Simulation summary

* Cu3Mo2O9 [Pnma], (101) surface: r²SCAN ionisation energy 6.68 eV
* Sr₂LaGa₁₁O₂₀ [Cm, #8]: r2SCAN+rVV10 mass per unit volume 5.46 g/cm3, energy above the convex hull of competing phases 15 meV atom⁻¹, cohesive energy 5.31 eV atom⁻¹
* (211)-oriented CoIr₃ surface [Pm3̄m, #221]: r²SCAN E_surf 2.79 J m⁻²
* CdZn₃Se₄ [I4̄2m, #121]: r2SCAN+rVV10 mass per unit volume 5.45 g/cm3, cohesive energy 2.94 eV atom⁻¹
* AgCuCdSiS₄ [Pc, #7]: r²SCAN mass per unit volume 4.44 g/cm3, energy above the convex hull of competing phases 4 meV atom⁻¹, cohesive energy 3.64 eV atom⁻¹
* zinc silicate-III [Pnma, #62], neutral O vacancy: r²SCAN M_tot(with vacancy) − M_tot(pristine) 0.00 μB
* Zr6ON2 [Pnnm], (013) surface: r²SCAN E_surf 2.45 J m⁻²
* Sr₂GaRuO₆ [C2/m, #12]: r²SCAN E_form -2.29 eV atom⁻¹
* Mg15Al [P-6m2], (10-11) surface: r²SCAN E_surf 0.71 J m⁻²
* Ag₈Cd₄SnSi₃Te₈Se₈ [C2, #5]: r2SCAN+rVV10 average volume per atom 28.4 Å^3/atom
* Sr₄FeO₆ [R3̄c, #167]: r²SCAN E_form -2.61 eV atom⁻¹
* SrZn4O5 [P3m1]: HSE calculated direct gap E_g^dir 1.53 eV